{"formula": "Zn at the Cu/SiO₂ coincidence phase boundary, (111) plane of Cu against the O-terminated (0001) plane of α-quartz SiO₂", "case": "lowest-energy site, one solute atom per 0.66 nm², 4:1 surface unit cell match, twist angle 0°, SiO₂ strain 2.8% and 2.8%", "xc": "r²SCAN", "remark": "an idealized interface, with no sites tried inside the SiO2", "solute-to-nearest-O distance for the Zn solute [Å]": 2.03, "solute-to-nearest-Cu distance for the Zn solute [Å]": 2.52, "Bader partial charge of the Zn impurity atom [e]": 0.52, "V_Voronoi of the Zn solute [Å3]": 12.2}